Calculated properties

With DFT-HSE06, we obtain for the point defect Cd_Sc (site 2 of 3) in Y₂Sc₃AlN₆ (C2) (1 of 9 replaced) (remark: doubtful: it includes the strain energy of another functional's geometry) a ΔE_sub of 6.5 eV. With DFT-r2SCAN, we obtain for the point defect Hg_Ga in Ti₃Cu₂Ga (P4/mmm) (1 of 4 replaced) a ΔE_sub of 1.4 eV. Calculations on the point defect Ge_In in Co₄InSe₈ (F-43m) (1 of 4 replaced) with DFT-PBEsol yield a ΔE_sub of 0.0 eV. Calculations on the point defect Zr_Sc (next to 4 Ag and 6 Ga) in Sc₂AgGa₂ (C2/m) (1 of 12 replaced) with DFT-PBEsol yield a ΔE_sub of 0.2 eV. Calculations on Mn substituting for Pd in PdAuIn2 (P4/mmm) (1 in 8) with DFT-r2SCAN (remark: doubtful) yield a ΔE_sub of 1.4 eV. With DFT (LDA), we obtain for P substituting for S (site 2 of 2) in Ge3S2Se (P21/m) (1 in 8) (remark: doubtful: it includes the strain energy of another functional's geometry) a ΔE_sub of 1.1 eV. With DFT-HSE06, we obtain for the point defect Mn_Co (site 1 of 2) in tavorite LiCoSO₄F (1 of 4 replaced) a ΔE_sub of -1.0 eV. Calculations on V substituting for Pt in fluorite-type PtSn2 (Fm-3m) (1 in 8) with revTPSS (remark: doubtful: it includes the strain energy of another functional's geometry) yield a ΔE_sub of 1.8 eV. With DFT-HSE06, we obtain for Zr substituting for Ta in 2H-TaSe2 (P63/mmc) (1 in 8) (remark: doubtful: it includes the strain energy of another functional's geometry) a ΔE_sub of -1.2 eV. Calculations on the point defect Sb_Ge (4-fold site) in BaIrGe₃ (I4mm) (1 of 15 replaced) with r2SCAN+SOC (remark: doubtful: it includes the strain energy of another functional's geometry) yield a ΔE_sub of -0.1 eV. Calculations on the point defect Cd_Ga in ordered Ga₀.₄Al₀.₆N (Imm2) (1 of 10 replaced) with SevenNet-l3i5 (machine-learned potential) yield a ΔE_sub of 3.3 eV. Calculations on the point defect I_Te (6-fold site) in Nb₃Te₄ (P6₃/m) (1 of 16 replaced) with BEEF-vdW (remark: doubtful: it includes the strain energy of another functional's geometry) yield a ΔE_sub of 0.6 eV.